DFT results

r2SCAN gives the (1 0 0) facet of ferruccite (NaBF<sub>4</sub>) (6.8 Å film) an electron affinity of 0.95 eV.
r2SCAN gives the (0 1 0) facet of Th<sub>2</sub>Al<sub>2</sub>C<sub>3</sub> [No. 58] (11.5 Å film) a density of states within about 0.2 eV of the Fermi level of 0.181 states/eV per atom.
PBEsol gives the (0 0 1) facet of Au<sub>3</sub>Ag<sub>2</sub>In<sub>2</sub> [No. 2] (13.2 Å film) a surface energy of 0.88 J/m2.
rMS-RPBEl predicts that Li<sub>2</sub>CdSiTe<sub>2</sub>Se<sub>2</sub> [No. 5] has a volume of 28.1 Å³/atom.
mBEEF gives a neutral P vacancy (site 1 of 3) in In7GaP3As5 [P1] (32-atom cell, from the pure elements) (remark: doubtful: it includes the strain energy of another functional's geometry) a defect formation energy of 2.73 eV.
r2SCAN+rVV10 gives Sr<sub>2</sub>In<sub>4</sub>O<sub>7</sub>N [No. 1] (far pair) a net spin moment of the cell of 2 μB and a largest spin moment on one atom of 0.569 μB.
optPBE-vdW gives a neutral hydrogen interstitial (H<sub>i</sub>) in Ti<sub>3</sub>IrO [No. 140] (30-atom cell, from the pure elements) (remark: doubtful: it includes the strain energy of another functional's geometry) a defect formation energy of 0.15 eV.
r2SCAN+rVV10 predicts that the (0 0 1) facet of Ni<sub>3</sub>Cu<sub>4</sub> [No. 12] (5.2 Å film) (remark: doubtful: it includes the strain energy of another functional's geometry) has a surface energy of 2.39 J/m2.
r2SCAN gives ordered LiGaSTe<sub>0.25</sub>Se<sub>0.75</sub> [No. 1] a theoretical band gap of 2.80 eV.
HSE06 predicts that a neutral Pd interstitial in Ba6RhPd2Au [R3] (30-atom cell, from the pure elements) (remark: doubtful: it includes the strain energy of another functional's geometry) has a defect formation energy of -0.94 eV.
BEEF-vdW predicts that the (1 0 0) facet of Ta<sub>4</sub>Rh<sub>5</sub> [No. 139] (16.8 Å film) (remark: doubtful: it includes the strain energy of another functional's geometry) has a surface energy of 2.54 J/m2.
PBEsol predicts that a neutral zinc vacancy (V<sub>Zn</sub>) (next to 3 Se and 1 Te) in ordered Hg<sub>0.5</sub>Zn<sub>0.5</sub>Se<sub>0.5</sub>Te<sub>0.5</sub> [No. 156] (32-atom cell, from the pure elements) has a defect formation energy of 2.00 eV.